tetragonal (P4mm) PbTiO$_{3}$(001) sandwiched between SrO-terminated SrRuO$_{3}$(001) electrodes under short-circuit conditions (17 cation planes thick, ending in TiO2, cubic perovskite SrRuO3 strained to fit the film, abrupt single-domain model, with Nb in place of all the outermost cations at its top interface, polarized away from the top interface, planes counted from the interface that the polarization points away from) was studied in r2SCAN+rVV10 (remark: not checked against measurements), where its out-of-plane polar cation–anion displacement in cation layer 13 equals 0.29 Å, its out-of-plane polar cation–anion displacement in cation layer 14 equals 0.37 Å, its out-of-plane polar cation–anion displacement in cation layer 15 equals 0.27 Å, its out-of-plane polar cation–anion displacement in cation layer 16 equals 0.32 Å and its out-of-plane polar cation–anion displacement in cation layer 17 equals 0.20 Å.
a shorted ferroelectric capacitor with P4mm PbZr$_{0.5}$Ti$_{0.5}$O$_{3}$(001) meeting the terminal Rh plane of RhAl(001) at both interfaces (17 cation planes thick, ending in (Zr,Ti)O2, ordered alloy, CsCl-type RhAl strained to fit the film, abrupt single-domain model, planes counted from the interface that the polarization points away from) was studied in r2SCAN+rVV10 (remark: not checked against measurements; the electrode is strained by up to 5.2%), where its out-of-plane polar cation–anion displacement in cation layer 13 equals 0.31 Å, its out-of-plane polar cation–anion displacement in cation layer 14 equals 0.41 Å, its out-of-plane polar cation–anion displacement in cation layer 15 equals 0.31 Å, its out-of-plane polar cation–anion displacement in cation layer 16 equals 0.38 Å and its out-of-plane polar cation–anion displacement in cation layer 17 equals 0.31 Å.